Computed values

| Crystal | Case | Method | Remark | ΔE(S→T) [eV] |
|---|---|---|---|---|
| a free-standing (0001) film of 6 cation layers cut from wurtzite (P63mc) GaN | 2×2 cell, with 1 × (F⁻ added on the positive face and H⁺ added on the negative face) per 35 Å² cell | r²SCAN+rVV10 | not checked against measurements; unsure, as the film's gap is nearly or fully closed in r2SCAN+rVV10; only metastable; rough | -0.5 |